First-principles data

We ran HSE on Ag on Si's site in α-quartz SiO2 (space group P3221) (charge -2, spin 1/2, about C2 symmetry, nucleus: O with 2 Si at 1.62 to 1.65 Å, 4.43 Å from the atom with the most spin, mean of 2 alike) and found that its isotropic ¹⁷O hyperfine coupling a is -1.78 MHz, its axial ¹⁷O hyperfine coupling b (A∥ = a + 2b) is -1.73 MHz, its quadrupole coupling eQVzz/h of ¹⁷O is -4.78 MHz, its field-gradient asymmetry η is 0.39, its net spin on the atom (in its Voronoi cell) is 0.009 electrons and its net p spin on the atom (in its PAW sphere) is 0.007 electrons.
We ran DD-PBE0 on HSE06 geometries on B_Hf in monoclinic HfO2 (space group No. 14) (charge +1, spin 1, about C1 symmetry, nucleus: O with 3 Hf at 2.08 to 2.18 Å and 1 O at 2.19 Å, 4.69 Å from the atom with the most spin) (remark: a lower, rearranged state exists) and found that its isotropic ¹⁷O hyperfine coupling a is -27.2 MHz, its axial ¹⁷O hyperfine coupling b (A∥ = a + 2b) is -25.5 MHz, its quadrupole coupling eQVzz/h of ¹⁷O is -5.58 MHz and its net spin on the atom (in its Voronoi cell) is 0.314 electrons.